First-principles data

crystal & case & method & remark & Gibbs adsorption energy within the harmonic approximation at 200 °C and 10 Pa [eV] & Gibbs adsorption energy within the harmonic approximation at 300 °C and 10 Pa [eV] & Gibbs adsorption energy within the harmonic approximation at 400 °C and 10 Pa [eV] \\
\hline
AlClI2 on η2-CuAl(001) with mixed Al/Cu termination (cell axes ordered b < c < a) & - & optB88-vdW//rev-vdW-DF2 & the same calculation in rev-vdW-DF2 missed its lab check on binding energies & -1.17 & -0.90 & -0.64 \\
AlH2F on Al-terminated Ni2Al3(10-11) & - & optB88-vdW//rev-vdW-DF2 & the same calculation in rev-vdW-DF2 missed its lab check on binding energies & -1.05 & -0.79 & -0.54 \\
Al(dmap)I2 adsorbed on Al-terminated NiAl(100) & dmap: 1-dimethylamino-2-propoxide & r2SCAN+rVV10//rev-vdW-DF2 & the same calculation in rev-vdW-DF2 missed its lab check on binding energies; some starts fell apart, so it may be short-lived & -1.60 & -1.30 & -1.00 \\